First-principles data

| crystal | symmetry | case | functional | remark | electron effective mass [m0] |
|---|---|---|---|---|---|
| Rb₄ZrTiAs₄ | I222 | - | DFT-r2SCAN | - | 1.63 |
| AgGaTeS | I2₁2₁2₁ | - | DFT-PBEsol | - | 0.08 |
| BaPtO₃ | P6₃/mmc | - | DFT-HSE06 | - | 0.84 |
| Cd₃Zn₂Te₄Se | Cm | pressurized to 1.5 GPa | vdW-DF | - | 0.08 |
| CCl₃F₃Si | C2/m | +2.4% [100] uniaxial strain | r2SCAN+D3(BJ) | - | 2.10 |
| Cd₅BeS₅Se | Cm | - | DFT-PBEsol | - | 0.14 |
| Rb₂Cd₂AsBi | P4mm | - | MVS | - | 0.22 |
| Ga2AlPSe3 | Cm | - | LAK | - | 0.19 |
| BaF₂ | P6₃/mmc | - | EV93 | - | 0.66 |
| C2N2O2Se | Pnma | at 1 GPa | r2SCAN+D4+SOC | - | 2.08 |
| LiAlSe2 | I-42d | -2.4% uniaxial strain along [100], other dimensions held | TASK | - | 0.39 |
| Ag₂HfS₂Se | C2/m | - | DFT-r2SCAN | doubtful | 2.14 |
| K2PbBr6 | I4/m | - | DFT-HSE06 | - | 0.50 |
| C₂₇H₂₂N₂O | P1̄ | pressurized to 3 GPa | HSE06+D3(BJ) | doubtful | 1.71 |
| Sb₄Ta₂O₁₁ | P1̄ | - | DFT-PBEsol | doubtful | 1.09 |
| SrCF | C2/m | (001)-plane biaxial strain: -3% | SCAN+rVV10 | - | 0.86 |
| C₂H₆N₁₀O₂ | P1̄ | - | r2SCAN+D3(BJ) | doubtful: two programs disagree under rVV10 | 4.51 |
| C16H4Br4N4 | P-1 | - | rVV10 | doubtful | 3.18 |
| CdSrSc₄O₈ | P3̄1m | - | SCAN+rVV10 | - | 0.52 |
| Ta₂O₅ | C2/m | +2.4% [001] uniaxial strain | mBJ | - | 0.90 |
| rhombohedral double perovskite Ba₂BiTaO₆ | - | - | DFT-HSE06 | doubtful: the cell's symmetry or starting geometry may have kept it from a lower structure | 0.49 |
| BaB₂O₃F₂ | P31m | fixed PbB₂O₃F₂ cell | rev-vdW-DF2 | - | 1.59 |
| GaAl₂As₃ | P3m1 | - | MGGAC | - | 0.34 |
| Sr₂HfPtO₆ | Fm3̄m | - | DFT-r2SCAN | doubtful | 0.46 |